crystal  space group  functional  transverse speed of sound in a polycrystal [km/s]  elastic Debye temperature [K]
RuCo₂NiPtAl₅  Amm2, No. 38  PET-OMat-S (machine-learned potential)  3.130  445.5
Zr₄Ta₂Si₃C₂  C2, No. 5  PBEsol  2.519  330.2
CrGeO₄  I4₁md, No. 109  r2SCAN  4.992  785.0
Y₆P₂As₃Sb  C2/m, No. 12  PBEsol  3.085  353.2
MgAl₂SeS₃  Cm, No. 8  PBEsol  2.705  319.8
K₂RbAg₃O₆  P2/m, No. 10  r2SCAN  2.169  285.1
SrEuMg₂Bi₄  Cmcm, No. 63  MACE-MPA-0 (machine-learned potential)  1.684  175.3
Ca₄Zn₂N₂BiSb  Pm, No. 6  r2SCAN  2.639  309.9
YSc₅Ga₂O₂  Amm2, No. 38  r2SCAN  3.842  488.6
Y₂Ti₂Ga₂B  C2/m, No. 12  PBEsol  2.757  341.1
Nb₂CrMo₃  R-3m, No. 166  PET-OMat-S (machine-learned potential)  2.195  291.0
PdPt₂Ni₅  Cmmm, No. 65  EAM (force field)  2.042  298.4
La₂BiSn₃O₆Br₃  Cm, No. 8  MACE-MPA-0 (machine-learned potential)  2.014  243.2
Hf₅TiPdSb  Pmm2, No. 25  r2SCAN  2.192  268.5
CuAg₂O  C2/m, No. 12  MACE-MPA-0 (machine-learned potential)  1.763  244.7
La₃Li₃Bi₃Sb  Cc, No. 9  MACE-MPA-0 (machine-learned potential)  1.969  216.9
ordered YAgSTe₀.₅Se₀.₅  P1, No. 1  r2SCAN  2.227  255.4
YMnFeSi2  I-4m2  PBEsol  3.800  512.1
ordered Sr₀.₇₅Ca₀.₂₅Ag₂  C2, No. 5  PET-OMAD-S (machine-learned potential)  1.769  204.5
Cd₄ZnHgS₆  Cm, No. 8  PET-OMAD-S (machine-learned potential)  1.899  221.3
Zn₃As₂O₈  P-1, No. 2  PBEsol+U  2.528  365.9
Sn₂BiSbSe₂S₃  Cm, No. 8  PET-OMAD-S+D3(BJ) (machine-learned potential)  1.845  210.3
Cu4Zn2SiGeS8  C2  PET-OMAD-S (machine-learned potential)  2.846  362.9
ordered Cd₀.₇₅Zn₀.₂₅S₀.₂₅Te₀.₂₅Se₀.₅  Amm2, No. 38  Stillinger-Weber (force field)  2.299  254.4